Computed values

Zr migration in bulk fcc Cu
functional: PBEsol
remark: the same calculation in r2SCAN missed its lab check
Zr_Cu–V_Cu pair migration barrier: 0.71 eV